Relaxed structures from a DFT study of the gas-phase reaction MoCp2 + Si(OH)(CH3)(OSiH3)2 → MoH(OSi(CH3)(OSiH3)2)Cp2; second reactant: a molecular model of a silanol beside a methyl, surface modeled: a low-k organosilicate

They can include metastable forms and fragments. Learned potentials proposed many of the starting structures.

A free molecule (11 C, 20 H, 1 Mo, 3 O and 3 Si atoms, singlet), relaxed in ωB97X-D3(BJ):
38
pbc="F F F"
Mo -0.879 0.975 -0.602
C 3.6 -0.928 -0.375
H 4.121 0.031 -0.226
H 4.108 -1.688 0.239
H 3.703 -1.21 -1.434
Si 1.81 -0.778 0.09
O 1.056 0.275 -0.832
O 1.1 -2.273 -0.054
Si 1.215 -3.712 0.7
H 1.962 -4.68 -0.147
H 1.923 -3.581 2.003
H -0.15 -4.249 0.945
O 1.77 -0.417 1.705
Si 0.818 -0.789 2.973
H -0.233 -1.778 2.609
H 0.15 0.431 3.503
H 1.649 -1.364 4.062
C -1.12 -0.979 -1.904
H -0.244 -1.572 -2.153
C -1.59 0.136 -2.63
H -1.221 0.479 -3.594
C -2.684 0.692 -1.874
H -3.324 1.507 -2.201
C -2.85 -0.071 -0.675
H -3.623 0.054 0.08
C -1.858 -1.107 -0.703
H -1.7 -1.87 0.055
C -1.677 2.646 0.65
H -2.551 2.55 1.292
C -0.312 2.476 1.054
H 0.031 2.164 2.038
C 0.518 2.797 -0.046
H 1.597 2.668 -0.069
C -0.283 3.134 -1.158
H 0.074 3.431 -2.142
C -1.653 3.061 -0.718
H -2.518 3.35 -1.309
H -0.734 0.188 0.849

The reactants' complex (11 C, 20 H, 1 Mo, 3 O and 3 Si atoms, triplet), relaxed in ωB97X-D3(BJ):
38
pbc="F F F"
Mo -1.362 0.448 1.329
C -0.844 2.216 -0.022
H -1.036 2.266 -1.094
C -1.739 2.623 1.026
H -2.739 3.033 0.89
C -1.05 2.472 2.278
H -1.433 2.738 3.262
C 0.26 1.979 1.993
H 1.031 1.744 2.726
C 0.385 1.824 0.588
H 1.267 1.46 0.064
C -3.35 -0.56 1.386
H -4.285 -0.025 1.223
C -2.714 -0.785 2.655
H -3.071 -0.443 3.625
C -1.562 -1.597 2.422
H -0.853 -1.933 3.178
C -1.479 -1.87 1.033
H -0.692 -2.441 0.541
C -2.576 -1.234 0.379
H -2.813 -1.305 -0.682
C 1.647 -2.184 -3.22
H 1.036 -3.094 -3.125
H 1.432 -1.73 -4.2
H 2.709 -2.473 -3.198
Si 1.264 -0.999 -1.86
O -0.309 -0.578 -1.987
H -0.739 -0.18 -1.21
O 2.228 0.329 -1.966
Si 2.282 1.63 -2.964
H 1.241 2.618 -2.585
H 3.622 2.255 -2.839
H 2.06 1.209 -4.373
O 1.569 -1.663 -0.401
Si 2.45 -1.471 0.963
H 2.783 -0.045 1.204
H 1.665 -1.993 2.108
H 3.714 -2.243 0.851
